Computed values

A neutral Sc vacancy in ScPt2Zn3 [P6/mmm] (36-atom cell) was studied in DFT (PBEsol), where its density of states within about 0.4 eV of the Fermi level equals 0.477 states/eV per atom.

Within PET-OMAD-S (machine-learned potential), W substituting for Ta (site 2 of 2) in Ta4VMoC4 [P-1] (1 in 12) is found to have a substitution energy of 0.88 eV.

Within DFT-LDA, Sb substituting for Se (SbSe) (site 2 of 2) in Ca5MnSe6 [No. 12] (1-in-18 replacement) is found to have a calculated widest gap near the Fermi level of 0.659 eV and a calculated gap between filled and empty levels of 0.018 eV.

The (11-20) surface of Rh2Co3Ni [P3m1] (7.7 Å film) was studied in DFT (PBEsol), where its surface energy equals 2.71 J/m2.

A neutral Ca vacancy defect (VCa) (13-fold site) in Ca3Mg2Ag [No. 123] (calculated in a cell of 24 atoms) was studied in LAK, where its density of states within about 0.4 eV of the Fermi level equals 0.686 states/eV per atom.

Within mBEEF, In substituting for Si in Hf5Si3 [P63/mcm] (1 in 12) is found to have a density of states within about 0.4 eV of the Fermi level of 0.462 states/eV per atom.

C substituting for N (CN) in anti-ReO3-type Na3N (1-in-8 replacement) was studied in rMS-RPBEl (remark: doubtful: the cell isn't fully relaxed), where its substitution energy equals 2.71 eV.

a (100)-oriented Zr2PdZn2 surface [No. 127] (d_slab = 10.0 Å) was studied in HSE06 hybrid DFT (remark: doubtful: it includes the strain energy of another functional's geometry), where its surface energy equals 1.62 J/m2.